Computed values

[PBEsol] (010) orthorhombic LiBi2 surface (Cmcm, No. 63), 15.3 Å slab: surface energy = 0.62 J/m²
[PBEsol] (100) tetragonal AuTlSe2 surface (I-4m2, No. 119), 9.2 Å slab: surface energy = 0.08 J/m²